Calculated properties

| Formula | System | Functional | Remark | ¹⁷O quadrupolar coupling constant C_Q [MHz] | Asymmetry ηQ of the quadrupole coupling tensor |
|---|---|---|---|---|---|
| underdense amorphous InGaZnO₄ of density 5.53 g/cm³ | O atom (bonded to 1 In, 1 Ga and 2 Zn; 3.21 Å from the defect) at an O vacancy holding two H (charge 0; as two H on metals; the missing O was bonded to 4 In; nearest metals In at 2.1 Å, In at 2.3 Å, In at 2.3 Å, In at 2.5 Å and Zn at 3.5 Å) | r²SCAN | such values missed their lab check; a learned potential made the glass; the structure isn't a minimum in HSE06 | -3.38 | 0.54 |